Formula	Space group	Method	Remark	Result
CaCuNiGa2	I-4m2	SevenNet-l3i5 (machine-learned potential)	-	C44 18.39 GPa; Poisson's ratio (Voigt–Reuss–Hill average) 0.387; v<sub>L</sub> (polycrystal) 4.111 km s⁻¹; isotropic aggregate V<sub>S</sub> 1.766 km s⁻¹; θ<sub>D</sub> from the mean sound velocity 228.1 K
trigonal Ge2 O6 Zr1	P-31m	PET-OMAD-S (machine-learned potential)	-	C44 140.3 GPa; Poisson's ratio (Voigt–Reuss–Hill average) 0.276; v<sub>L</sub> (polycrystal) 7.995 km s⁻¹; isotropic aggregate V<sub>S</sub> 4.446 km s⁻¹; θ<sub>D</sub> from the mean sound velocity 674.2 K
cubic hafnium platinum silicide (HfPtSi)	F-43m	LDA	-	C44 88.99 GPa; Poisson's ratio (Voigt–Reuss–Hill average) 0.325; v<sub>L</sub> (polycrystal) 4.768 km s⁻¹; isotropic aggregate V<sub>S</sub> 2.429 km s⁻¹; θ<sub>D</sub> from the mean sound velocity 309.2 K
hexagonal C1 Lu2 N2 O2	P6<sub>3</sub>/mmc	SevenNet-l3i5 (machine-learned potential)	-	C44 20.22 GPa; Poisson's ratio (Voigt–Reuss–Hill average) 0.375
tetragonal Hf-Nb-Mo compound HfNb<sub>2</sub>Mo<sub>3</sub>	P4/mmm	PET-OMAD-S (machine-learned potential)	-	C44 31.24 GPa; Poisson's ratio (Voigt–Reuss–Hill average) 0.387; v<sub>L</sub> (polycrystal) 4.659 km s⁻¹; isotropic aggregate V<sub>S</sub> 1.998 km s⁻¹; θ<sub>D</sub> from the mean sound velocity 262.6 K
rhombohedral Al1 S6 Sb2 Sc1	R3m	PET-OMAD-S+D3(BJ) (machine-learned potential)	doubtful: the cell is unstable against strain in DFT	C44 20.80 GPa; Poisson's ratio (Voigt–Reuss–Hill average) 0.301
hexagonal Li1 N1 O1 Ti1	P-6m2	PET-MAD-S 1.6 (machine-learned potential)	-	C44 117.0 GPa; Poisson's ratio (Voigt–Reuss–Hill average) 0.318
tetragonal Mn-Pt compound MnPt<sub>4</sub>	I4/m	SevenNet-l3i5 (machine-learned potential)	not the ground state	C44 104.0 GPa; Poisson's ratio (Voigt–Reuss–Hill average) 0.346; v<sub>L</sub> (polycrystal) 4.103 km s⁻¹; isotropic aggregate V<sub>S</sub> 1.990 km s⁻¹; θ<sub>D</sub> from the mean sound velocity 269.6 K
trigonal Ni-Cu-Al compound Ni<sub>3</sub>CuAl<sub>2</sub>	P3m1	EAM (force field)	doubtful: it relaxed to a cell whose proportions differ from the given one's by over 8%	C44 33.36 GPa; Poisson's ratio (Voigt–Reuss–Hill average) 0.313; v<sub>L</sub> (polycrystal) 4.580 km s⁻¹; isotropic aggregate V<sub>S</sub> 2.391 km s⁻¹; θ<sub>D</sub> from the mean sound velocity 340.7 K
WNbMo4	P-3m1	HSE06	-	C44 157.0 GPa; Poisson's ratio (Voigt–Reuss–Hill average) 0.297; v<sub>L</sub> (polycrystal) 6.232 km s⁻¹; isotropic aggregate V<sub>S</sub> 3.350 km s⁻¹; θ<sub>D</sub> from the mean sound velocity 443.5 K
trigonal Al3 As2 Sb1	P3m1	PET-MAD-S 1.6 (machine-learned potential)	-	C44 31.72 GPa; Poisson's ratio (Voigt–Reuss–Hill average) 0.262; Vickers hardness H<sub>V</sub> from an empirical formula 5.215 GPa; v<sub>L</sub> (polycrystal) 5.241 km s⁻¹; isotropic aggregate V<sub>S</sub> 2.977 km s⁻¹; θ<sub>D</sub> from the mean sound velocity 336.8 K
tetragonal silver gallium bismuth telluride (AgGa<sub>2</sub>BiTe<sub>2</sub>)	I-4m2	PBEsol	-	C44 23.62 GPa; Poisson's ratio (Voigt–Reuss–Hill average) 0.333; v<sub>L</sub> (polycrystal) 3.258 km s⁻¹; isotropic aggregate V<sub>S</sub> 1.630 km s⁻¹; θ<sub>D</sub> from the mean sound velocity 174.1 K